Simulation summary

* La2 O1 S1 Te1 (I$\bar{4}$m2): SevenNet-0 (machine-learned potential) (remark: doubtful: the cell and its end members may not have kept one structure) energy of mixing from La2O2Te and La2S2Te in the I4/mmm structure 225.4 meV/atom